PET-OMat-S (machine-learned potential) run on CdHgMgTe4Zn (Cm, No. 8) finished: G_VRH = 14.51 GPa, Hill-averaged Young's modulus = 38.35 GPa, Γ-point frequency of the computational cell's topmost phonon branch = 245.0 1/cm, formation energy referenced to the Cm phases of MgHgZn2Te4 and MgHgCd2Te4 = 4.682 meV atom⁻¹, Poisson's ratio (Hill) = 0.321, polycrystalline longitudinal sound velocity = 3.157 km/s
DFT-PBEsol run on As2Ga5N3 (R3m, No. 160), under 5 GPa pressure (remark: without LO-TO splitting) finished: highest phonon wavenumber at q = 0 (without LO–TO splitting) = 650 1/cm
PET-OMAD-S (machine-learned potential) run on Ag2SiSnSr (I4mm, No. 107) finished: E_form = -0.35 eV atom⁻¹
DFT (r2SCAN) run on Au5Ir2 (C2/m, No. 12) finished: lowest Γ-point phonon frequency excluding acoustic modes (imaginary reported as negative) = 54.85 1/cm
hybrid DFT (HSE06) run on Ge2MgPtSr (I-4m2, No. 119), +2.25% equibiaxial strain in (001) finished: electronic density of states near the Fermi level (within about 0.2 eV) = 0.296 states/eV per atom, ΔE vs. the undeformed cell = 8.500 meV atom⁻¹, average in-plane stress (tensile positive) = 2.708 GPa
PET-OMat-S (machine-learned potential) run on SiV3 (Pm-3m, No. 221) finished: E_form = -0.32 eV atom⁻¹; vs experimental value: SiV3 (A15, Pm-3n): formation enthalpy -37 kcal/mol (298 K)
DFT-PBEsol run on AuCaPt2Y2 (I4mm, No. 107) finished: electronic density of states near the Fermi level (within about 0.4 eV) = 0.549 states/eV per atom, G_VRH = 35.94 GPa, Hill-averaged Young's modulus = 94.93 GPa, Γ-point frequency of the computational cell's topmost phonon branch = 208.7 1/cm, formation energy referenced to the P4/mmm phases of CaY2Au3 and CaY2Pt3 = 4.967 meV atom⁻¹, Poisson's ratio (Hill) = 0.321
SevenNet-0 (machine-learned potential) run on BeCdS4Zn2 (R3m, No. 160) finished: E_form = -0.76 eV atom⁻¹